Ta$_4$RePt$_2$ (I4/mmm, no. 139), (001) slab by r2SCAN -> E$_{surf}$ 2.13 J m-2
Sm4RhSn4 (C2/m), (20-1) surface by r2SCAN -> E$_{surf}$ 0.77 J m-2
VPt$_8$ (I4/mmm, no. 139), (411) slab by r2SCAN -> E$_{surf}$ 1.95 J m-2
Nb3V7O20 (Cm), (010) surface by r2SCAN -> E$_{surf}$ 0.76 J m-2
cubic perovskite YRh$_3$B, (310) slab by PBEsol -> E$_{surf}$ 2.51 J m-2
K$_2$Cd$_3$Te$_4$ (Pnma, no. 62), (100) slab by r2SCAN+rVV10 (remark: may be polar) -> E$_{surf}$ 0.45 J m-2
HfZnSi (Pnma, no. 62), (012) slab by r2SCAN -> E$_{surf}$ 1.59 J m-2
PdAuBi (P6$_3$/mmc, no. 194), (10-12) slab by r2SCAN+rVV10 -> E$_{surf}$ 0.65 J m-2